Computed values

crystal; symmetry; case; theory; remark; result
cubic yttrium oxide; -; Hf atom occupying an Y lattice site next to an O-site vacancy, in its lowest form at each charge; r2SCAN meta-GGA; "the supercell may bias an open shell's anisotropy; not checked against measurements"; "biaxial strain coefficient of the defect formation energy ((001) plane, tensile positive), lowest value over all orientations, charge state 0 37 meV/%; biaxial strain coefficient of the defect formation energy ((001) plane, tensile positive), highest value over all orientations, charge state 0 52 meV/%; strain derivative of the defect formation energy for uniaxial stress along [110] (tensile strain positive), charge state 0, minimum over defect orientations -7 meV/%; dE_f/dε for uniaxial stress ∥ [110] (ε > 0 in tension, q = 0, max. over orientations) 44 meV/%"
α-cristobalite SiO2(101) with 2.4 OSiMe3 and 2.4 OH per nm²; -; one impact of a neutral 50 eV Ar atom, incident along the normal, on a line that passes 1.79 Å from H 0.4 Å above the top and 1.19 Å from H 0.1 Å below the top, slab at 0 K, depths below the host's highest atom, negative above it; r2SCAN molecular dynamics; one trajectory, not a mean; projectile kinetic energy E_k at time 423 fs 0.07 eV
(0001)-oriented β-Si3N4 with 6.0 NH2 and 6.0 NH surface species per nm²; -; "band of the Si-N stretch of NH2 bonded to Si (mixed with the motion of the slab's own bonds; the lower in wavenumber of 2 such; one mode per cell) at the reacting site after the step Ru(chd)(CO)3 → Ru(chd)(CO)2* + CO (chd = 1,3-cyclohexadiene), 1.5 nm² cell"; rev-vdW-DF2; "not checked against measurements; the product may have lower forms"; out-of-plane IR intensity per cell 18 km/mol
wurtzite ZnO; P63mc; Ga on Zn's site next to a vacancy of O, net spin 1 μB at charge +2 and 0 μB at charge +1; DD-r2SCAN; "one charge is never the lowest (negative U); the pair isn't bound at some charges; such values missed their lab check"; "relaxation energy in charge state +2, from the equilibrium geometry of charge state +1 1.20 eV; electron–phonon coupling strength (Huang–Rhys factor) in charge state +2, from the geometry of charge state +1 71; effective vibrational quantum ħΩ at charge +2 along the generalized coordinate Q between charge states +2 and +1 15 meV; relaxation energy in charge state +1, from the equilibrium geometry of charge state +2 1.15 eV; electron–phonon coupling strength (Huang–Rhys factor) in charge state +1, from the geometry of charge state +2 56; effective vibrational quantum ħΩ at charge +1 along the generalized coordinate Q between charge states +2 and +1 18 meV"
a shorted capacitor of monoclinic (P21/c) Hf0.5Zr0.5O2 (001) between O-ended IrO2(100) electrodes; -; 8 cation planes thick, ordered alloy, clamped to the polar phase's lattice, twofold axis a along the polar phase's long axis, rutile IrO2 strained to fit the film, abrupt single-domain model, at the wider of its two interfaces; r2SCAN+rVV10; "not checked against measurements; the film reconstructed here"; "density of atomic contacts across the interface between film-side Zr and electrode-side O 5.0 per nm²; length of the shortest contact between zirconium in the film and oxygen in the electrode 2.12 Å; mean contact distance between the film's zirconium and the electrode's oxygen atoms 2.41 Å; density of atomic contacts across the interface between film-side Hf and electrode-side Ir 7.6 per nm²; length of the shortest contact between hafnium in the film and iridium in the electrode 2.76 Å; mean contact distance between the film's hafnium and the electrode's iridium atoms 3.34 Å"
monoclinic P21/c Hf0.75Zr0.25O2 with 6.25% cation-site Sc doping and 1.56% of O sites vacant for charge compensation; -; stress-free, one quasi-random Hf23Zr7Sc2O63 cell; r2SCAN meta-GGA; not checked against measurements; relative energy with respect to the ferroelectric Pca2_1 phase -58.3 meV per formula unit
clean GaN(10-10) surface; -; ordered monolayer of the phosphonic acid C11H26NO3P (R-PO(OH)2 → RPO3H* + H*, R = 11-aminoundecyl, H* on a surface anion), 3.04 molecules per nm², 1 per cell; optB88-vdW on rev-vdW-DF2 geometries; "not checked against measurements; protons moved, so the layer isn't quite the equation's product"; grafting energy per molecule from the vapour onto the ungrafted surface (favourable when negative) -6.58 eV
oxygen interstitial near the heterointerface of an amorphous Al2O3 film on amorphous InGaZn4O7; -; 6.4 Å into the amorphous InGaZn4O7 from interface 2, bonded to 3 In at charge 0, bonded to 3 In at charge -2; HSE06 hybrid DFT; "one site in one model; the defect moves or rebonds away from this site"; "total spin magnetic moment (q = 0) 0.00 Bohr magnetons; nearest-neighbor distance of the O atom, to In, charge state 0 2.060 Å; IAO atomic charge of O for the defect in charge state 0 -0.89 e"
vacancy-compensated Ca-doped Pca2₁ Hf0.5Zr0.5O2, Ca on 6.25% of cation sites and vacancies on 3.12% of O sites; -; (111) film at 0% biaxial strain, one quasi-random Hf15Zr15Ca2O62 cell, uniform polarization reversal with oxygen crossing the cation planes, through Pbcm; r2SCAN meta-GGA; "the same calculation in r2SCAN+rVV10 missed its lab check; real films switch at far lower fields"; "intrinsic E_c from the steepest slope of the path (forward) 19.0 MV/cm; intrinsic E_c from the steepest slope of the path (backward) 18.6 MV/cm"
F-covered Si(110) with one adatom bound to each topmost Si; -; "etch step (*Si)(*SiF)SiF2 + HCl(g) → (*Si)SiClF2 + *SiHF (HCl breaking the Si-Si chain bond; once the site has reacted with 1 F2), 1.25 nm² cell"; r2SCAN+rVV10; -; "change in outward dipole moment per cell from the initial surface to the transition state -0.09 e Å; Hirshfeld atomic charge q(Cl) of the reacting atom at the TS -0.07 e; Hirshfeld atomic charge q(H) of the reacting atom at the TS -0.01 e; Δμ_⊥ per cell (initial surface → adsorbed products, outward positive) 0.10 e Å"
amorphous LaAlO3; -; one He atom; transition-state theory on r2SCAN on r2SCAN+rVV10 geometries; "not checked against measurements; a learned potential made the glass; uncertain by an order of magnitude or more; a real film may be far more permeable; in some cells the top is approximate, as no saddle converged"; "log₁₀[P/(mol m⁻¹ s⁻¹ Pa⁻¹)] for the dilute gas at 25 °C, 5-cell median -35.2; log₁₀[P/(mol m⁻¹ s⁻¹ Pa⁻¹)] for the dilute gas at 200 °C, 5-cell median -27.2; log₁₀[P/(mol m⁻¹ s⁻¹ Pa⁻¹)] for the dilute gas at 400 °C, 5-cell median -23.1"
Br + Al(C2H5)3 → HBr + Al(C2H4)(C2H5)2 (abstraction, gas phase); -; -; transition-state theory with Eckart tunneling on ωB97M-V//ωB97X-D3(BJ); "overstated, as the saddle lies below the reactants; the pair may be trapped as a complex"; "log10 rate constant (cm3 molecule-1 s-1, 100 °C, high-P limit) -13.2; log10 rate constant (cm3 molecule-1 s-1, 200 °C, high-P limit) -13.1; log10 rate constant (cm3 molecule-1 s-1, 300 °C, high-P limit) -12.9; log10 rate constant (cm3 molecule-1 s-1, 400 °C, high-P limit) -12.8"